Simulation summary

MgCdZn4Se4STe (space group P1) by PET-OMAD-S+D3(BJ) (machine-learned potential) => arithmetic mean of the Voigt and Reuss shear moduli 20.77 GPa, modulus of elasticity (Hill average) 55.96 GPa, highest phonon frequency at q = 0 for the cell used in the calculation 359.1 cm-1, alloy formation enthalpy from the P1 parent compounds Mg2Zn4Se4STe and Cd2Zn4Se4STe 3.602 meV per atom, Poisson's ratio from the Hill-averaged bulk and shear moduli 0.347, longitudinal wave speed c_L in a polycrystal 4.148 km/s
Ta2SiC (space group P63/mmc), on the lattice of Ta2GaC by r²SCAN => ρ(300 K) 26 μΩ·cm
IrAl2 (space group P-62m) by HSE03 => cell volume per atom 14 Å³ per atom
AlB4N5 (space group I-4m2), at 10 GPa by PET-MAD-S 1.6 (machine-learned potential) => directionally averaged lattice thermal conductivity κ_L at 300 K 333.4 W/(m K), in-plane (⊥ c) lattice thermal conductivity at 300 K 412.5 W/(m K), lattice thermal conductivity (κ_xx + κ_yy + κ_zz)/3 at 300 K with one isotope per element 397.3 W/(m K)
CuSn (space group P6/mmm) by HSE03 => lowest ω_opt(Γ) (< 0 if imaginary) 34.59 cm-1
kesterite Li2CuPS4 by HSE06 => E_form -0.8 eV atom⁻¹
PdRhCo3 (space group Cmmm) by HSE12 (remark: doubtful: the cell isn't fully relaxed) => magnetization M 1.6 μB per atom
NH4At (space group Imm2), -2% biaxial strain in the (001) plane by N12 => total energy per atom referenced to zero strain 1.009 meV per atom, direction-averaged in-plane stress σ_ip (positive for tension) -0.373 GPa
Al4NAs2P (space group I-4) by LDA => incompressibility 99 GPa
Hf2GePtS8 (space group C2/m) by MACE-MPA-0 (machine-learned potential) => E_form -0.9 eV atom⁻¹
InAl3Sb4 (space group I-42m) by LDA => E_form -0.2 eV atom⁻¹
MgZn3S3Se (space group R3m) by LDA => cell volume per atom 20 Å³ per atom
sulfur dioxide (space group Aea2) by LDA => E_form -1.3 eV atom⁻¹
AuCuGa2O4 (space group P-6m2), at 8 GPa by PBEsol (remark: without LO-TO splitting) => ω_max(Γ) 768 cm-1
strontium zinc oxide (space group R-3m), at 12 GPa by HSE06 (remark: without LO-TO splitting) => ω_max(Γ) 841 cm-1
BeCdSn2P4 (space group I-4) by PBEsol => calculated minimum direct energy gap 0.790 eV